V_O near the a-Hf0.5Zr0.5O2/a-SiO2 interface, 0.3 Å into the amorphous Hf0.5Zr0.5O2 from interface 1, total charge +2, reaction: H in the O vacancy + H on a nearby anion → the vacancy + H2; DFT (r2SCAN) (remark: one path at one site in one model; may include a change elsewhere in the stack; more than one step, with one saddle converged; not checked against measurements); activation energy of the forward reaction: 2.03 eV; barrier height for the reverse reaction: 1.70 eV
interface-adjacent O vacancy in the Al2O3/In0.5Ga0.5As(001) heterostructure with a cation-terminated In0.5Ga0.5As surface, 0.0 Å into the amorphous Al2O3 from interface 2, the lower cation-terminated (001) face of In0.5Ga0.5As against Al2O3, total charge +1, reaction: H in the O vacancy → the vacancy + H on a nearby anion; hybrid DFT (HSE06) (remark: one path at one site in one model; not checked against measurements); activation energy of the forward reaction: 1.92 eV
dangling bond of O3≡Si• type near the SiO2/Si0.5Ge0.5(001) interface (Si0.5Ge0.5 strained to Si), 3.6 Å into the amorphous SiO2 from interface 2, total charge 0, reaction: Si• + H2S → Si-SH + H; hybrid DFT (HSE06) (remark: one path at one site in one model; not checked against measurements); activation energy of the forward reaction: 0.19 eV; barrier height for the reverse reaction: 0.06 eV; ΔE = E_final − E_initial: 0.13 eV
C_2O≡Si• near the interface of SiO2 on 3C-SiC(001), 0.8 Å into the 3C-SiC from interface 2, total charge 0, reaction: Si• + H2 → Si-H + H; HISS (remark: one path at one site in one model; the same calculation in HSE06 missed its lab check); activation energy of the forward reaction: 1.22 eV; barrier height for the reverse reaction: 0.18 eV; ΔE = E_final − E_initial: 1.04 eV
N vacancy close to the Si3N4/Al0.25Ga0.75N interface for the two polar orientations of Al0.25Ga0.75N, 1.8 Å into the amorphous Si3N4 from interface 2, the N face, (000-1), of Al0.25Ga0.75N against Si3N4, total charge +2, reaction: H in the N vacancy → the vacancy + H on a nearby anion; DFT (r2SCAN) (remark: one path at one site in one model; not checked against measurements); activation energy of the forward reaction: 3.06 eV; barrier height for the reverse reaction: 1.21 eV; ΔE = E_final − E_initial: 1.86 eV
V_O near the interface of HfO2/SiO2 on Si0.75Ge0.25(001) pseudomorphically strained to Si, 0.3 Å into the Si0.75Ge0.25 from interface 1, the upper (001) face of Si0.75Ge0.25 against SiO2, total charge 0, reaction: Si-Si + H2S → Si-SH + H-Si; hybrid DFT (HSE06) (remark: one path at one site in one model; an end point may not be fully relaxed; more than one step, with one saddle converged; not checked against measurements); activation energy of the forward reaction: 2.01 eV
near-interface Si dangling bond with three O back-bonds at SiO2/Si(110), 4.3 Å into the amorphous SiO2 from interface 2, total charge 0, reaction: Si-H + H′2 → Si-H′ + HH′; HISS (remark: one path at one site in one model; a doubtful saddle; an unconfirmed saddle; the same calculation in HSE06 missed its lab check); activation energy of the forward reaction: 2.63 eV; barrier height for the reverse reaction: 2.73 eV
Si dangling bond back-bonded to two Si and one O near the HfO2/Si(001) interface, 0.6 Å into the Si from interface 2, the lower (001) face of Si against HfO2, total charge 0, reaction: Si• + H2O → Si-OH + H; DFT (r2SCAN) (remark: one path at one site in one model; the released atom ends up bonded, not free; the start was held apart, and is no minimum; more than one step, with one saddle converged; the path dips below its start; not checked against measurements); activation energy of the forward reaction: 0.72 eV